Calculated properties

GdRh3 (space group P63/mmc) / r2SCAN meta-GGA / elastic constant (C11): 273 GPa / elastic constant (C12): 152 GPa / elastic constant (C13): 111 GPa / elastic constant (C33): 302 GPa / elastic constant (C44): 56.4 GPa
LaYAl4 (space group F-43m) / r2SCAN meta-GGA / elastic constant (C11): 155 GPa / elastic constant (C12): 35.5 GPa / elastic constant (C44): 46.1 GPa